Compound  System  Method  Remark  Result
the reaction Ru(C6H6)(tmm)* + O* → Ru(cyclo[CCHCHCHCHCH])(tmm)* + OH* on Ru(0001) precovered with 10.1 O per nm²  1.59 nm² cell, tmm: trimethylenemethane  harmonic transition-state theory on r2SCAN+rVV10//rev-vdW-DF2  the same calculation in rev-vdW-DF2 missed its lab check on clean surfaces' barriers; only an estimate, as no saddle converged; may be too fast, as any rise to the separated fragments isn't counted  log10(k_f/s⁻¹) at 200 °C, per site at unit coverages 0.5; log10(k_f/s⁻¹) at 300 °C, per site at unit coverages 2.7; log10(k_f/s⁻¹) at 400 °C, per site at unit coverages 4.3
HN(CH₃)₂(ads) → N(CH₃)₂(ads) + H(ads) on Al/Cu-terminated θ-CuAl₂(101)  -  harmonic transition-state theory on optB88-vdW//rev-vdW-DF2  the same calculation in rev-vdW-DF2 missed its lab check on barriers  log10 of the rate constant of the forward reaction in s⁻¹ at 200 °C 3.9; log10 of the rate constant of the forward reaction in s⁻¹ at 300 °C 5.5; log10 of the rate constant of the forward reaction in s⁻¹ at 400 °C 6.7; log10 of the reverse reaction rate per site in s⁻¹ at unit coverages and 300 °C 2.8; log10 of the reactive sticking coefficient at 300 °C -1.6
CH₂CH₂CO* → CHCH₂CO* + H* on Ir(100)  -  harmonic transition-state theory on r2SCAN+rVV10//rev-vdW-DF2  the same calculation in rev-vdW-DF2 missed its lab check on barriers  log10 of the rate constant of the forward reaction in s⁻¹ at 200 °C 11.2; log10 of the rate constant of the forward reaction in s⁻¹ at 300 °C 11.6; log10 of the rate constant of the forward reaction in s⁻¹ at 400 °C 12.0; log10 of the reverse reaction rate per site in s⁻¹ at unit coverages and 300 °C 7.1
reaction Cu(C2H5)* → Cu* + C2H5* on Al/Cu-terminated η2-CuAl(001) (axes b < c < a)  -  harmonic transition-state theory on optB88-vdW//rev-vdW-DF2  the same calculation in rev-vdW-DF2 missed its lab check on barriers  log10 of the rate constant of the forward reaction in s⁻¹ at 200 °C 6.9; log10 of the rate constant of the forward reaction in s⁻¹ at 300 °C 8.0; log10 of the rate constant of the forward reaction in s⁻¹ at 400 °C 8.7; log10 of the reverse reaction rate per site in s⁻¹ at unit coverages and 300 °C 7.4
decomposition of surface-bound CH₃OH to surface-bound CH₃O and H on Rh(211) with 9.4 coadsorbed CO per nm²  1.07 nm² of surface per periodic cell  harmonic transition-state theory on r2SCAN+rVV10//rev-vdW-DF2  the same calculation in rev-vdW-DF2 missed its lab check on clean surfaces' barriers; the layer rearranges into a higher form than its reference, and a lower one may exist; the slab's lower magnetic state isn't used  log10 of the rate constant of the forward reaction in s⁻¹ at 200 °C 4.0; log10 of the rate constant of the forward reaction in s⁻¹ at 300 °C 5.5; log10 of the rate constant of the forward reaction in s⁻¹ at 400 °C 6.5; log10 of the reverse reaction rate per site in s⁻¹ at unit coverages and 300 °C 6.9
H₂(a) → 2 H(a) over Mo(110) predosed with I to 6.2 atoms/nm²  1.12 nm² of surface per periodic cell  harmonic transition-state theory on rev-vdW-DF2  this method missed its lab check on clean surfaces' barriers  log10 of the rate constant of the forward reaction in s⁻¹ at 200 °C 13.0; log10 of the rate constant of the forward reaction in s⁻¹ at 300 °C 13.0; log10 of the rate constant of the forward reaction in s⁻¹ at 400 °C 13.0; log10 of the reverse reaction rate per site in s⁻¹ at unit coverages and 300 °C 4.9; log10(s_r) at 300 °C, with s_r the reactive sticking coefficient without blocking by the layer -0.5
reaction cyclo[C(CH)CCCHCH]* → cyclo[CCCCHCH]* + CH* on Al-terminated D023-ZrAl3(110)  -  harmonic transition-state theory on RPBE//rev-vdW-DF2  -  log10 of the rate constant of the forward reaction in s⁻¹ at 200 °C -5.8; log10 of the rate constant of the forward reaction in s⁻¹ at 300 °C -2.5; log10 of the rate constant of the forward reaction in s⁻¹ at 400 °C -0.1; log10 of the reverse reaction rate per site in s⁻¹ at unit coverages and 300 °C 1.6
conversion of adsorbed Al(CH₃)₃F and adsorbed RuF₄ into adsorbed Al(CH₃)₂F and adsorbed Ru(CH₃)F₄ on Al/Ru-terminated RuAl(110)  -  harmonic transition-state theory on r2SCAN+rVV10//rev-vdW-DF2  the same calculation in rev-vdW-DF2 missed its lab check on barriers; a bond is so stretched that an adsorbate may be little more than its pieces; the energy of spin polarization is rev-vdW-DF2's; the path may not begin at the reactant's pose; the slab's lower magnetic state isn't used; further bonds break past the saddle  log10(k_f/s⁻¹) at 200 °C, per site at unit coverages 3.5; log10(k_f/s⁻¹) at 300 °C, per site at unit coverages 5.2; log10(k_f/s⁻¹) at 400 °C, per site at unit coverages 6.5